Simulation summary

With DFT (r2SCAN), we obtain for ScPtGa$_{2}$ (space group Cmcm) a shear modulus of 58 GPa and a modulus of elasticity in tension of 153 GPa.
With DFT (r2SCAN), we obtain for Co2Ni5Al (space group P4/mmm) a shear modulus of 96 GPa and a modulus of elasticity in tension of 249 GPa.
Calculations on Hf$_{3}$Si$_{4}$AsTe (space group Cmcm) with DFT (r2SCAN) yield a shear modulus of 78 GPa and a modulus of elasticity in tension of 191 GPa.
Calculations on W2NiRu (space group I4/mmm) with DFT (r2SCAN) yield a shear modulus of 136 GPa and a modulus of elasticity in tension of 355 GPa.
Calculations on YSn$_{2}$O$_{3}$Cl (space group P4/nmm) with r2SCAN+rVV10 yield a shear modulus of 38 GPa and a modulus of elasticity in tension of 92 GPa.
Calculations on YSc3Rh4Te4 (space group P-43m) with r2SCAN+rVV10 yield a shear modulus of 53 GPa and a modulus of elasticity in tension of 138 GPa.
Calculations on Ca$_{2}$SnGe$_{3}$O$_{9}$ (space group P$\bar{1}$) with DFT (r2SCAN) yield a shear modulus of 31 GPa and a modulus of elasticity in tension of 79 GPa.
Calculations on Sc$_{3}$ZrN$_{4}$ (space group Cmmm) with r2SCAN+rVV10 yield a shear modulus of 178 GPa and a modulus of elasticity in tension of 425 GPa.
With r2SCAN+U, we obtain for Ni$_{5}$V$_{2}$O$_{8}$ (space group Immm) a shear modulus of 91 GPa and a modulus of elasticity in tension of 235 GPa.
With r2SCAN+rVV10, we obtain for K$_{4}$SiSeS$_{3}$ (space group P$\bar{4}$3n) a shear modulus of 12 GPa and a modulus of elasticity in tension of 31 GPa.
With DFT (r2SCAN), we obtain for Ni$_{8}$Al$_{15}$SiO$_{32}$ (space group Cmm2) a shear modulus of 112 GPa and a modulus of elasticity in tension of 288 GPa.
Calculations on Ba$_{2}$SrVO$_{4}$N (space group P2$_{1}$/c) with DFT (r2SCAN) yield a shear modulus of 44 GPa and a modulus of elasticity in tension of 110 GPa.
Calculations on Th$_{4}$Si$_{3}$Bi (space group R$\bar{3}$m) with r2SCAN+rVV10 yield a shear modulus of 48 GPa and a modulus of elasticity in tension of 122 GPa.
Calculations on HgMnTe$_{3}$O$_{12}$ (space group P2/c) with r2SCAN+U yield a shear modulus of 28 GPa and a modulus of elasticity in tension of 73 GPa.
Calculations on PdHf$_{8}$As$_{4}$Te$_{8}$ (space group R$\bar{3}$m) with DFT (r2SCAN) yield a shear modulus of 31 GPa and a modulus of elasticity in tension of 79 GPa.
Calculations on NaPtSc$_{6}$I$_{12}$ (space group R$\bar{3}$) with r2SCAN+rVV10 yield a shear modulus of 15 GPa and a modulus of elasticity in tension of 37 GPa.